According to DFT (r2SCAN), CoRuTe4 (P2_1/c, No. 14) has an average Bader volume per Co atom of 13.0 Å3, an average Bader volume per Ru atom of 17.6 Å3 and an average Bader volume per Te atom of 25.5 Å3.

According to r²SCAN+rVV10, C7H5ClN2O2 (P-1, No. 2) has an average Bader volume per C atom of 8.6 Å3, an average Bader volume per H atom of 5.3 Å3, an average Bader volume per O atom of 16.2 Å3, an average Bader volume per N atom of 17.5 Å3 and an average Bader volume per Cl atom of 28.1 Å3.